First-principles data

Q: What does PBEsol give for W2MoSi6 in C2/m?
A: The density of states N(E) averaged over approximately E_F ± 0.4 eV is 0.125 states/eV per atom.

Q: What does HSE06 give for Mg2FeClBr5 in P3m1, no. 156?
A: The maximum spin magnetic moment on a single atom is 3.678 Bohr magnetons.

Task: estimate the PBEsol result for a neutral Nb vacancy (VNb) in ordered LiTa0.5Nb0.5O3 in R3, no. 146 (40-atom simulation cell).
Answer: total spin magnetic moment of the cell 5 Bohr magnetons and maximum spin magnetic moment on a single atom 0.776 Bohr magnetons

Task: estimate the PBEsol result for a neutral O vacancy (site 2 of 4) in SrPbTi2O6 in Amm2 (30-atom cell, from the pure elements).
Answer: defect formation energy 4.82 eV

Task: estimate the HSE06@PBE result for an ultrathin sheet of Bi3SbS3Te3 in Pm, no. 6 (2-layer slab).
Answer: theoretical band gap 0.77 eV

Task: estimate the LDA result for an ultrathin sheet of ordered Sn0.5Ge0.5S0.5Se0.5 in Pm, no. 6 (1L) (remark: doubtful).
Answer: ionization energy 4.65 eV

Task: estimate the MS2 result for the (010) surface of In2GaAlAs4 in Cm (6.3 Å film).
Answer: conduction band minimum below the vacuum level 4.66 eV

Task: estimate the PBE result for Mn3Al in Fm-3m, no. 225 (remark: not the ground state; doubtful: the run may have ended in a false, metastable or unconverged electronic or spin state).
Answer: formation energy -0.08 eV per atom

Q: What does r2SCAN give for a Sn dopant on a Ga site (SnGa) (site 2 of 3) in Ga3Nb3N8 in Pm, no. 6 (1 of 6 replaced) (remark: doubtful: it includes the strain energy of another functional's geometry)?
A: The ΔE_sub is 1.69 eV.

Task: estimate the PET-MAD-S 1.6 (machine-learned potential) result for a neutral La vacancy in LaIr2 in Fd-3m (24-atom cell, Ir-rich).
Answer: defect formation energy 1.38 eV

Q: What does PBEsol give for a W dopant on a Ta site (WTa) in ilmenite-type LiTaO3 in R-3, no. 148 (doped with 12.5% tungsten)?
A: The total spin magnetic moment of the cell is 1 Bohr magnetons and the maximum spin magnetic moment on a single atom is 0.587 Bohr magnetons.

Task: estimate the r2SCAN result for TiW7 in Cmmm.
Answer: density of states N(E) averaged over approximately E_F ± 0.4 eV 0.543 states/eV per atom

Task: estimate the PBE result for the (010) surface of BeZn2S2Se in Imm2 (11.1 Å film) (remark: doubtful: it includes the strain energy of another functional's geometry).
Answer: specific surface energy 0.55 J/m^2

Q: What does revPBE+D3(BJ) give for a Ca dopant on a La site (CaLa) in rock salt LaAs in Fm-3m, no. 225 (doped with 6.25% calcium)?
A: The density of states N(E) averaged over approximately E_F ± 0.4 eV is 0.201 states/eV per atom.

Task: estimate the PBE result for the (110) surface plane of BTaO4 in I41/amd, no. 141 (thickness t = 6.6 Å).
Answer: theoretical minimum direct energy gap 3.454 eV

Q: What does PBEsol give for Pt2Bi3Sb in R-3, no. 148?
A: The bulk modulus K is 101 GPa.

Task: estimate the PET-MAD-S 1.6 (machine-learned potential) result for the (100) surface plane of ordered In0.4Ga0.6As in I-4m2, no. 119 (thickness t = 8.2 Å).
Answer: specific surface energy 0.60 J/m^2

Q: What does PBEsol give for the (0001) surface plane of beta-Si3N4 in P63/m, no. 176 (thickness t = 5.8 Å)?
A: The conduction band minimum below the vacuum level is 3.92 eV.
Experimentally, Si3N4 (amorphous) has an electron affinity of 2.1 eV.

Q: What does PBE give for a neutral La vacancy (VLa) in La3AgGeS7 in P63, no. 173 (24-atom simulation cell) (remark: doubtful: the moment doesn't fit the electron count, so bands are partly filled on this k-mesh)?
A: The total spin magnetic moment of the cell is 0.807 Bohr magnetons and the maximum spin magnetic moment on a single atom is 0.145 Bohr magnetons.

Q: What does MACE-MPA-0 (machine-learned potential) give for SnSi2 in I4/mmm?
A: The cell volume per atom is 19.8 Å³ per atom.

Task: estimate the PBEsol result for the (010) surface plane of double perovskite LiLa2TaO6 (thickness t = 8.6 Å).
Answer: ionization energy 5.49 eV

Q: What does PBEsol give for the (10-10) surface plane of Sn2PbS3 in P-3m1, no. 164 (thickness t = 3.6 Å)?
A: The conduction band minimum below the vacuum level is 3.97 eV.

Q: What does PBEsol give for a neutral Sn vacancy in Cu2FeSnSe4 in I-42m (32-atom cell)?
A: The density of states N(E) averaged over approximately E_F ± 0.4 eV is 0.550 states/eV per atom, the DOS spin polarization near E_F is -17.67 % and the maximum spin magnetic moment on a single atom is 2.955 Bohr magnetons.

Q: What does BLYP give for a Mn dopant on a Co site (MnCo) in CoNi3Si4 in R3, no. 146 (1 of 4 replaced)?
A: The density of states N(E) averaged over approximately E_F ± 0.4 eV is 0.345 states/eV per atom.